DFT results

DFT-HSE06 predicts that $\mathrm{Se_{O}}$ in α-aluminum oxide (R-3c) (charge +1, spin 1/2, about C2 symmetry, nucleus: Al with 5 O at 1.75 to 2.11 Å and 1 Se at 2.18 Å, 2.18 Å from the atom with the most spin, mean of 2 alike) (remark: this charge is never the stable one; the isotropic part lacks core polarization) has a smallest-magnitude principal value of the ²⁷Al hyperfine tensor of -15.9 MHz, a principal ²⁷Al hyperfine coupling of second-largest magnitude of -16.3 MHz and a largest-magnitude principal value of the ²⁷Al hyperfine tensor of -16.4 MHz. DFT-HSE06 gives the $\mathrm{Ti_{Al}}$–$\mathrm{O_{N}}$ pair in w-aluminum nitride (charge 0, spin 1, about Cs symmetry, nucleus: Al with 3 N at 1.85 to 1.88 Å and 1 O at 1.86 Å, 3.18 Å from the atom with the most spin, mean of 2 alike) (remark: the isotropic part lacks core polarization) a smallest-magnitude principal value of the ²⁷Al hyperfine tensor of 2.20 MHz, a principal ²⁷Al hyperfine coupling of second-largest magnitude of 2.61 MHz and a largest-magnitude principal value of the ²⁷Al hyperfine tensor of 3.80 MHz.